TiN in Fm-3m, Ag on N's site, rich limits set by the pure elements or spontaneous vacancies, ignoring other compounds
functional: PBEsol on r2SCAN geometries
remark: not checked against measurements
solution energy of Ag under Ti-rich conditions, relative to bulk Ag: 5.83 eV
solution energy of Ag under N-rich conditions, relative to bulk Ag: 8.37 eV

Mg/Zr co-substituted wurtzite Al0.75Sc0.25N with cation-site fractions of 2.08% Mg and 2.08% Zr, fully relaxed Al34Sc12ZrMgN48 supercell, one special quasi-random structure
functional: r2SCAN+rVV10
crystal volume per cation-sublattice site: 22.72 Å3
unit-cell c/a ratio: 1.549
mean wurtzite u value: 0.3917